| Formula | System | Functional | Remark | log₁₀(k_TST/s⁻¹) per bond (80 °C, [etchant] = 1 M) |
|---|---|---|---|---|
| aqueous cleavage of the Si-Si bond of Si(SiH3)(CH3)(OH)-SiH3 (a cluster model of silicon with carbon) by HF2⁻ | 3 further explicit waters, etchant at 1 mol/L, associative path | DLPNO-CCSD(T)/CBS//B3LYP-D4 plus ωB97M-V/SMD solvation | this method missed its lab check; the change with temperature is unreliable | 0.4 |
| the aqueous cleavage of the Hf-N bond of Hf(OH)3-NH2 (a cluster model of the oxidised surface of a nitride of Hf) by OH⁻ | 3 further explicit waters, etchant at 1 mol/L, hydrolysis | ωB97M-V/C-PCM//B3LYP-D4 | this method missed its lab check; the change with temperature is unreliable; the metal has fewer neighbors than in many solids, so may react far more easily than its film; the metal may hold too few waters; ωB97M-V's barriers on metals are below measured ones | 5.2 |